We ran r²SCAN+U on FeSnSbO6 [P-31c] and found that its maximum integrated spin magnetization within an atomic sphere is 4.10 μB, its avg. spin splitting (VBM − 1 eV to VBM) is 0.019 eV, its avg. spin splitting (CBM to CBM + 1 eV) is 0.005 eV and its total energy of the lowest non-AM ordering minus that of the lowest AM ordering is 6.4 meV per magnetic atom.
When Ba3NiSb2O9 [P63mc] is calculated with r²SCAN+U, the maximum integrated spin magnetization within an atomic sphere is 1.68 μB and the total energy of the lowest non-AM ordering minus that of the lowest AM ordering is -7.3 meV per magnetic atom.
We ran DFT-r2SCAN on Ba2InRuO6 [P-3m1] and found that its maximum integrated spin magnetization within an atomic sphere is 1.59 μB.
When UBr2Cl2 [C2/m] is calculated with r²SCAN+rVV10, the maximum integrated spin magnetization within an atomic sphere is 1.92 μB.
When K3Fe(PO4)2 [P-3m1] is calculated with r²SCAN+U, the maximum integrated spin magnetization within an atomic sphere is 4.09 μB.
We ran DFT-r2SCAN on Co2SnAs [P21/c] and found that its maximum integrated spin magnetization within an atomic sphere is 0.58 μB.
When In2NpI4Br2 [C2/m] is calculated with r²SCAN+U, the maximum integrated spin magnetization within an atomic sphere is 3.06 μB.
We ran DFT-r2SCAN on VIr [Cmmm] and found that its maximum integrated spin magnetization within an atomic sphere is 0.68 μB.
When Cs3Y2PaS6 [C2/m] is calculated with r²SCAN+rVV10, the maximum integrated spin magnetization within an atomic sphere is 0.99 μB.
When La6CoZnIn2 [R-3] is calculated with DFT-r2SCAN, the maximum integrated spin magnetization within an atomic sphere is 1.60 μB.
We ran r²SCAN+rVV10 on Sr3Ce2PuAs6 [C2/m] and found that its maximum integrated spin magnetization within an atomic sphere is 4.40 μB.
When CsBa2Cr2H11 [I4/mmm] is calculated with DFT-r2SCAN, the maximum integrated spin magnetization within an atomic sphere is 2.14 μB.